Simulation summary

formula & space group & system & method & remark & result \\
\hline
Al & Fm-3m & randomly placed Ti atoms on Al sites, 2.9 per 100 lattice sites, atoms at rest, averaged over directions & r²SCAN + Kubo-Greenwood on PBEsol geometries & - & residual resistivity ρ$_0$ 14.3 μΩ cm; specific residual resistivity of the defects ρ$_0$/c 5.0 μΩ cm per % of sites \\
ZrSi2 & Cmcm & randomly placed F atoms on Si sites, 5.9 per 100 lattice sites, or 9% of the Si sites, atoms at rest, averaged over directions & PBEsol + Kubo-Greenwood & many defects may have changed form on relaxing & residual resistivity ρ$_0$ 214 μΩ cm; specific residual resistivity of the defects ρ$_0$/c 36 μΩ cm per % of sites \\
Ru & P6$_3$/mmc, no. 194 & iridium atoms randomly occupying ruthenium lattice sites, c = 6.2/100 per lattice site, no phonons, direction-averaged & r²SCAN + Kubo-Greenwood on PBEsol geometries & the extrapolation to zero broadening is over 20% unsure; may be somewhat high, as the method gives the perfect crystal a resistivity too; spin-orbit coupling, which is left out, would probably raise it & residual resistivity ρ$_0$ 0.86 μΩ cm; specific residual resistivity of the defects ρ$_0$/c 0.14 μΩ cm per % of sites \\
amorphous Ru35Ti65 & - & melt-quenched, atoms at rest & PBEsol + Kubo-Greenwood & the same calculation in r2SCAN missed its lab check on glasses; one sample is partly crystalline; a learned potential made the glass & residual resistivity 143 μΩ cm \\
W & Im$\bar{3}$m, no. 229 & niobium atoms randomly occupying tungsten lattice sites, c = 6.0/100 per lattice site, no phonons, direction-averaged & PBEsol + Kubo-Greenwood & the extrapolation to zero broadening is over 20% unsure; spin-orbit coupling, which is left out, would probably raise it & residual resistivity ρ$_0$ 1.5 μΩ cm; specific residual resistivity of the defects ρ$_0$/c 0.25 μΩ cm per % of sites \\
NiSi & Pnma, no. 62 & hafnium atoms randomly occupying silicon lattice sites, 6% of Si sites, equivalent to 3.1 per 100 total lattice sites, no thermal vibrations, isotropic average & LDA + Kubo-Greenwood on PBEsol geometries & many defects may have changed form on relaxing & residual resistivity ρ$_0$ 63.8 μΩ cm; specific residual resistivity of the defects ρ$_0$/c 20 μΩ cm per % of sites \\
TiSi$_2$ & Fddd, no. 70 & indium atoms randomly occupying silicon lattice sites, 18% of Si sites, equivalent to 11.9 per 100 total lattice sites, no thermal vibrations, isotropic average & LDA + Kubo-Greenwood on PBEsol geometries & - & residual resistivity ρ$_0$ 56.4 μΩ cm; specific residual resistivity of the defects ρ$_0$/c 4.7 μΩ cm per % of sites \\
RhSi & Pnma, no. 62 & oxygen atoms inserted at random interstitial positions, c = 12.0/100 per lattice site, no phonons, direction-averaged & r²SCAN + Kubo-Greenwood on PBEsol geometries & not checked against measurements; the true value may be far higher, owing to localization; the host has few or slow carriers, so it may be off severalfold; a cell changed shape, which a film might not allow & residual resistivity ρ$_0$ 320 μΩ cm; specific residual resistivity of the defects ρ$_0$/c 27 μΩ cm per % of sites \\